Computed values

CuPt(001) surface (space group No. 141), 20.9 Å thin film; TM; electron work function: 5.39 eV
BiHfSr2O6(010) surface (space group No. 14), 6.0 Å thin film; r2SCAN (remark: doubtful: a missing or small moment may come from starting with too little spin, or none); electron work function: 5.05 eV
Ga2ZnPdLa(100) surface (space group No. 119), 4.3 Å thin film; r2SCAN; electron work function: 3.95 eV
HfTiGe4 (space group C2/m), (110) surface, 5.9 Å film; PBEsol; electron work function: 4.17 eV
Mg4Au3Cu (space group R-3m), (11-20) surface, 9.1 Å film; r2SCAN; electron work function: 4.02 eV
Ga2Ag7Au2(110) surface (space group No. 12), 9.3 Å thin film; HISS; electron work function: 4.47 eV
Sn2InPdBa(100) surface (space group No. 107), 9.7 Å thin film; r2SCAN; electron work function: 3.58 eV
TiAg, (101) film, about 14 Å thick, with Au for the outermost Ag; PBEsol; electron work function: 4.46 eV
Cu4Ca3Sr(11-20) surface (space group No. 156), 8.3 Å thin film; r2SCAN; electron work function: 2.97 eV
InZr4Sc(010) surface (space group No. 65), 21.2 Å thin film; HSE06; electron work function: 3.82 eV
NiZrSi2(001) surface (space group No. 63), 5.7 Å thin film; LDA; electron work function: 4.69 eV
NiYSiN, (100) slab, ~7 Å thick, indexed on the ordered crystal's axes; LDA; electron work function: 3.52 eV
AuMgSb, (110) slab, ~11 Å thick, indexed on the ordered crystal's axes, outermost Mg replaced by Cd; PBEsol; electron work function: 4.50 eV
PdCoRh2Sc4(10-10) surface (space group No. 166), 3.9 Å thin film; PBEsol; electron work function: 3.07 eV
PtSn2TaSe8 (space group No. 6), 2D form, thickness 1 layer; r2SCAN+rVV10; electron work function: 5.32 eV
Ni2CoMo2Si4(10-10) surface (space group No. 164), 6.5 Å thin film; PBEsol; electron work function: 4.80 eV
ZrHf2Sc3N6(010) surface (space group No. 12), 9.5 Å thin film; r2SCAN (remark: doubtful: the k-mesh, or the interpolation on it, may be too coarse); electron work function: 2.79 eV
Al2CuNi3(110) surface (space group No. 123), 6.1 Å thin film; r2SCAN+rVV10; electron work function: 5.01 eV
ZrMnGe (space group Pnma), (010) surface, 3.7 Å film; vdW-DF-C09; electron work function: 3.80 eV
LaPtPdGa2 (space group P4/nmm), (100) surface, 6.5 Å film; HSE06; electron work function: 3.74 eV
OsAl2 (space group I4/mmm), (001) surface, 8.3 Å film; sX-LDA (remark: doubtful); electron work function: 3.21 eV
rock-salt ZrN (space group Fm-3m), (110) surface, 9.7 Å film; r2SCAN; electron work function: 2.58 eV [expt.: ZrN (Fm-3m): work function = 3.9 eV]
TiNaCs2Br6, (110) slab, around 8 angstroms thick, outermost bromine swapped out for iodine; PBEsol; electron work function: 4.12 eV
CuPd6Ba2P(11-20) surface (space group No. 166), 10.2 Å thin film; r2SCAN; electron work function: 3.62 eV